First-principles data

| formula | symmetry | case | theory | remark | result |
|---|---|---|---|---|---|
| orthorhombic cesium tetrafluorobromate | Immm | - | r²SCAN+rVV10 | - | volumetric mass density 4.26 g/cm³; formation energy ΔEcp relative to the most competing phases -60 meV atom⁻¹; cohesion energy 2.77 eV atom⁻¹ |
| CoBe | Pm-3m | (110) surface | r²SCAN | - | surface energy σ 2.66 J/m² |
| Ca5Te4S | Immm | - | r²SCAN | - | bulk modulus B0 43 GPa |
| MgAl2GeN4 | I-42m | - | r²SCAN | - | volumetric mass density 3.89 g/cm³; formation energy ΔEcp relative to the most competing phases 37 meV atom⁻¹; cohesion energy 5.13 eV atom⁻¹ |
| Rb2K4Co2O5 | P42/mnm | - | HSE06 | - | computed lowest direct bandgap 2.94 eV |
| LiCdCl3 | C2/m | - | the RPA on the volume (on r²SCAN's orbitals) | - | RPA equilibrium volume 21.88 Å³ per atom |
| tetragonal MgBeSi2P4 | I-4 | (110) surface | r²SCAN+rVV10 | - | surface energy σ 1.10 J/m² |
| cubic Mo4Co2C | Fd-3m | - | r²SCAN | - | maximum magnetic moment on an individual atom 1.04 μB; μ0M 0.24 T; Fermi-level spin polarization magnitude 35 %; energy gain of the FM state over the most stable alternative spin configuration 23 meV per magnetic atom |
| rhombohedral Sn2Te3 | R-3m | - | vdW-DF3-opt2 | - | magnetic moment per atom 0.00 Bohr magnetons per atom |
| hexagonal ErCo3Ga2 | P6/mmm | - | r²SCAN | 4f moments left out | magnetic moment per atom 0.00 Bohr magnetons per atom |
| orthorhombic lutetium manganite | - | - | LDA+U, by the generalised Bloch theorem | - | energy lowering from the most stable collinear to a spiral spin structure, calculated with generalised Bloch boundary conditions 0.0 meV per magnetic atom |
| trigonal Cu4ZnAl | P3m1 | - | the RPA on formation and cohesion (on r²SCAN's orbitals) | - | energy of formation from the elements within the RPA -0.138 eV atom⁻¹; cohesive energy E_coh from ACFDT-RPA 3.03 eV atom⁻¹ |